With r2SCAN, we obtain for wurtzite GaSb in P63mc a mass per unit volume of 5.516 g/cm3, a mean nearest-neighbor separation of 2.652 Å, a unit cell dimension a of 4.321 Å, a c-axis lattice parameter of 7.129 Å and an average nearest-neighbor distance around Ga (CN = 4) of 2.655 Å. Experimentally, GaSb (zincblende, F-43m) has a density of 5.613 g/cm³.

With PBEsol, we obtain for FeCo2Mn in P4/mmm (remark: doubtful) an atomic volume of 10.5 Å3/atom.

Calculations on Al2LaSbO6 in P4/mmm (1:1 superlattice) with r2SCAN yield a CBM effective mass of 0.44 m_0.

With PBE+D3(BJ), we obtain for a nanosheet of Cd2PCl (2L, θ = 0°, Cd-over-hollow registry) an interlayer binding energy of the bilayer of 0.188 J/m².